We ran r2SCAN on C5 Si3 [Pm] and found that its mean distance d$_{avg}$ of the 4 nearest atoms from the C site is 1.791 Å.

When C1 O2 [C2] is calculated with PBEsol, the mean distance d$_{avg}$ of the 4 nearest atoms from the C site is 1.393 Å.